DFT results

SrV2O5 (Pmmn), double counting: following, kelvin: 600 / r2SCAN+DMFT at 600 K, paramagnetic / paramagnet's largest lasting local moment along one axis by DMFT 0.98 μB
Ba$_{3}$CoNb$_{2}$O$_{9}$ (P$\bar{3}$m1), double counting: following, kelvin: 600 / r2SCAN+DMFT at 600 K, paramagnetic / paramagnet's largest lasting local moment along one axis by DMFT 2.86 μB / largest instantaneous local moment along one axis by DMFT 2.89 μB
Fe$_{5}$CoGa$_{6}$ (P2/m), double counting: fixed, kelvin: 600 / r2SCAN+DMFT at 600 K with a fixed double counting, paramagnetic / paramagnet's largest lasting local moment along one axis by DMFT 1.72 μB / largest instantaneous local moment along one axis by DMFT 2.26 μB